Computed values

Formula	Symmetry	Method	Shear modulus [GPa]
MnAl3	Pm-3m	r²SCAN	65